According to band alignment (HSE06, as a correction to r2SCAN), a (1 -1 0) slab of triclinic Tm2Hf2O7 in P1, no. 1 (remark: a learned potential puts a cut that couldn't be used 0.25 J/m² lower; 4f levels left out) has a barrier for electrons from InP by HSE06 of 3.68 eV, a barrier for holes from InP by HSE06 of 0.99 eV and a limiting barrier from InP by HSE06 at the most stable face of 0.99 eV. According to band alignment (HSE06, as a correction to r2SCAN), a (01-12) slab of rhombohedral LaAgO2 in R-3m, no. 166 (against: InP) has a barrier for electrons from InP by HSE06 of 2.73 eV, a barrier for holes from InP by HSE06 of 0.15 eV and a limiting barrier from InP by HSE06 of 0.15 eV.